initially bare W(110), then modified (added H: 1.2 per nm²), recoil ejection of H from the surface, kick along the outward normal to the H atom, which has 3 H-W bonds to the surface and is outermost, 0.85 nm² cell at 0 K
functional: r2SCAN molecular dynamics
remark: not checked against measurements
estimated outward kinetic energy Ek retained by the hydrogen atom after ejection by a recoil of 3.276 eV: 0.08 eV
estimated outward kinetic energy Ek retained by the hydrogen atom after ejection by a recoil of 4.728 eV: 1.55 eV

clean Cu(111) + 1.5 H/nm², recoil ejection of H from the surface, hydrogen at the very top of the slab, attached through 3 H–Cu bonds, recoiling perpendicularly outward, 0 K, 0.66 nm² cell
functional: r2SCAN molecular dynamics
remark: not checked against measurements
estimated outward kinetic energy Ek retained by the hydrogen atom after ejection by a recoil of 2.719 eV: 0.07 eV
estimated outward kinetic energy Ek retained by the hydrogen atom after ejection by a recoil of 4.003 eV: 1.35 eV